DFT results

r2SCAN+rVV10 run on bilayer CaCl2 of CdI2 type with parallel layers in AbC/AbC stacking, site order: bottom to top, uppercase = anion (remark: not checked against measurements) finished: E_VBM relative to the top-surface vacuum level, at k = Γ + 0.19(K − Γ) = -8.420 eV, fraction of the VBM probability density in layer 1 from the bottom = 50 %, fraction of the VBM probability density in layer 2 from the bottom = 50 %, M-valley conduction band edge E_c relative to the vacuum level on the upper side = -2.331 eV, layer 1 contribution to the CBM (layers counted from the bottom) = 50 %, layer 2 contribution to the CBM (layers counted from the bottom) = 50 %
HSE06 on r2SCAN geometries run on a-InGaZnO (In:Ga:Zn = 1:4:1), O atom (bonded to 3 Ga; 2.81 Å from the defect) at an O vacancy with one H 2.6 Å away (charge -1; as H on metal; the missing O was bonded to 1 In and 2 Ga; the metals nearest to the vacant site are Ga at 1.4 Å, In at 1.9 Å, Ga at 2.1 Å, Zn at 3.1 Å and Ga at 3.4 Å) (remark: such values missed their lab check; a learned potential made the glass; metals trap two of the electrons, and in HSE06 such forms are almost never as stable as charge +1) finished: oxygen-17 quadrupolar coupling C_Q = 4.38 MHz
PBEsol on HSE06 geometries run on 4H-silicon carbide, Mg incorporated on the Si sublattice complexed with B incorporated on the C sublattice, 4H polytype, charge -2, spin 1/2, on the quasi-cubic site of C and the quasi-cubic site of Si, about C3v symmetry, nucleus: Si with 1 B at 1.89 Å and 3 C at 1.89 to 1.92 Å, 1.89 Å from the atom with the most spin, mean of 3 alike (remark: the isotropic part lacks core polarization) finished: ²⁹Si isotropic hyperfine coupling constant = 20.4 MHz, axial spin-dipolar term b of the ²⁹Si A-tensor (A∥ = a_iso + 2b) = 0.83 MHz
HSE06-D3(BJ)//r2SCAN+rVV10 run on unpassivated GaSb(110) surface, etch step *SbH2 + *SbH → *Sb + SbH3(g) (SbH3 forming from SbH2 and a neighbouring SbH; once the site has reacted with 3 HCl), simulation cell of 1.58 nm² (remark: not checked against measurements; a better way to the gas may need less; a higher saddle may lie on the way; includes a rearrangement after desorption; other bonds change too; the initial surface may have a lower form; the path doesn't form the gaseous product) finished: ΔE_overall (maximum of later-state minus earlier-state energy, incl. desorption) = 2.22 eV
DFT (r2SCAN) run on ZrSiO4 (I41/amd), vacancy of Zr, net spin 2 μB at charge +2 and 1 μB at charge +1 (remark: the spin is unsure; such energies were too low in their lab check) finished: vertical transition energy for radiative electron capture, initial charge state +2 = 4.39 eV, vertical optical ionization energy, hole to the valence band, initial charge state +2 = 0.85 eV
rev-vdW-DF2 run on Ir(111) with no preadsorbed species, band of the skeletal bend at CH bonded to two C and Pt (mixed with the skeletal bend at C bonded to three C; the higher in wavenumber of 2 such; one mode per cell) at the reacting site after the step Pt(MeCp)Me3 → Pt(MeCp)Me2* + Me*, in-plane cell area of 1.0 nm² (remark: not checked against measurements; other bonds also changed, which the equation doesn't show; the product may have lower forms) finished: out-of-plane IR intensity per cell = 0.5 km/mol
DFT (r2SCAN) run on a-InGaZnO (In:Ga:Zn = 1:2:1), Ga atom (bonded to 4 O; 3.67 Å from the defect) at an O vacancy holding one H (charge -1; as H on metal; the missing O was bonded to 1 In, 1 Ga and 1 Zn; nearest metals Ga at 1.6 Å, Zn at 1.7 Å, In at 2.5 Å, Zn at 3.2 Å and Ga at 3.2 Å) (remark: such values missed their lab check; a learned potential made the glass; metals trap two of the electrons, and in HSE06 such forms are almost never as stable as charge +1) finished: C_Q (e²qQ/h) of ⁷¹Ga = -21.6 MHz, EFG asymmetry parameter η = 0.70
rev-vdW-DF2 run on CH2CH2OH on N(CH3)2-precovered Mo(110) (4.5 N(CH3)2/nm²), in-plane cell area 1.12 nm² (remark: this method missed its lab check on clean surfaces; the layer rearranges into a higher form than its reference, and a lower one may exist) finished: formation energy taking CH4(g), H2O(g) and H2(g) as reference states = 1.91 eV, change in adsorbate binding energy from the clean surface (positive = weakened, negative = strengthened) = 1.01 eV
DFT (r2SCAN) run on ruthenium metal (P6_3/mmc, hexagonal), ordered Sb-for-Ru substitution (1 per 16 Ru sites), charge-neutral Ru15Sb cell with P-6m2 symmetry, under [0001] uniaxial tensile stress, remaining stresses zero (remark: run without spin, though a magnetic state lies lower at the highest stress) finished: stored elastic energy at 10.9% elongation = 190.5 meV per atom, stored elastic energy at 12.5% elongation = 233.3 meV per atom
optB86b-vdW on r2SCAN geometries run on Nb4N3 (I4/mmm), Ir on Nb's site, the lowest of the inequivalent sites (remark: not checked against measurements) finished: dissolution energy of Ir with elemental bulk Ir and Nb as reference states = 3.14 eV
rev-vdW-DF2 run on P/Al3Ti(110) (Al-terminated surface), 1.4 P/nm², most stable site (remark: this method missed its lab check on pure metals) finished: adsorption energy of P relative to gas-phase PH3 − 3/2 H2 (negative = exothermic) = -1.05 eV
r2SCAN+rVV10 run on NH2/NH-terminated a-Si3N4 (4.3 NH2 nm⁻², 4.3 NH nm⁻²), etch step (*N)2(*NH)Si(NH2) + HF(g) → (*N)(*NH)SiF(NH2) + *NH (HF breaking the Si-N back bond (to *N), with a neighbouring group of the surface as the proton's relay), Si site with initial Si-N bond lengths of 1.71, 1.71, 1.81 and 1.85 Å, cleavage of the 1.85 Å bond, 1.16 nm² surface cell (remark: its edge-sharing tetrahedra may be unusually reactive; one patch of a glass that a learned potential made; one site of one small amorphous model; the surface is metastable, as it has a lower form) finished: dipole change Δμ per cell along the outward surface normal (adsorbed-product state minus starting surface) = -0.17 e Å
DFT (r2SCAN) run on tungsten carbide (P-6m2, hexagonal), S interstitial, another low-energy configuration, substitutional S on the C sublattice with the ejected C left off-lattice, S with 6 W and 9 C neighbors and 0.05 Å from the closest C site of the perfect crystal (remark: not checked against measurements) finished: E − E_ref (no ZPE, ref. = most stable site in r2SCAN, with S adjacent to 6 W + 9 C and host C moved off-lattice) = 0.14 eV
DFT (r2SCAN) run on Ge impurity in the Σ5 (001) twist GB of fcc Cu, optimal segregation site, A = 0.64 nm² per solute atom finished: nearest Cu neighbour distance from the Ge solute = 2.36 Å, Bader charge of solute Ge = -0.02 e, volume of the Voronoi polyhedron around the Ge solute = 12.6 Å3
TASK on r2SCAN geometries run on BAs (F-43m) with Si on 3.12% of the B sites (1.1×10²¹ cm⁻³), periodic array of neutral dopants, at the undoped r2SCAN lattice, no spin-orbit coupling (remark: not checked against measurements) finished: VBM energy of the doped crystal relative to the pristine VBM, after alignment at the host cores = -0.049 eV, Bloch character retained by the valence band edge = 99 %, proportion of the VBM wavefunction residing on Si = 1.1 %, CBM shift upon doping, with host-core alignment = -0.125 eV, fraction of spectral weight preserved at the conduction band edge = 99 %, Si character of the CBM = 4.1 %
B3LYP-D4/C-PCM run on cleavage of the Si–N bond of the silicon nitride cluster model SiF3-N(SiH3)2 by HF in aqueous solution, etchant at 1 mol/L, no additional explicit waters, associative path (remark: this method missed its lab check; ωB97M-V's Si-N barriers are far below those from measured etch rates) finished: G(top) − G(bottom) at 25 °C for the two points that set the ωB97M-V barrier = 96.5 kJ mol⁻¹